Simulation summary

r2SCAN gives monoclinic Ni4B3 (slab: large) (remark: +0.70 eV and +0.85 eV on other faces) a r2SCAN-calculated ΔΔE_ads(H − Cl) of 0.98 eV.